Within r2SCAN+rVV10, As1 B1 F6 (No. 4) is found to have a calculated least direct gap of 6.34 eV.
Within PBEsol, C3 Fe2 Ga1 Ti2 (10-12) (No. 194) (non-spin-polarized) is found to have a work function of 4.21 eV.
Within r2SCAN, ScRuSn2 (Pnma) is found to have an energy above competing phases of 31 meV/atom and a states at Fermi level of 0.63 per eV per atom.
B2 C4 Sr5 (No. 83) was studied in r2SCAN+rVV10, where its largest atomic moment equals 0.06 μB, its magnetisation equals 0.01 T, its size of the spin polarisation at Fermi level equals 15 % and its lead of parallel spins over the best other order equals 7 meV per magnetic atom.
Be1 O5 Si1 Zr1 (No. 14) was studied in r2SCAN, where its density equals 4.28 g/cm³, its energy above competing phases equals 126 meV/atom and its cohesive energy equals 6.71 eV/atom.
ε-TaN (10-11) (No. 189) was studied in r2SCAN, where its surface energy equals 2.58 J/m².
Within r2SCAN, Al1 Pt4 Sc1 (No. 31) is found to have an energy of formation of -1.03 eV per atom.
Within r2SCAN, Ba1 Mo2 O7 (No. 57) is found to have a density of 4.06 g/cm³, an energy above competing phases of 52 meV/atom and a cohesive energy of 5.75 eV/atom.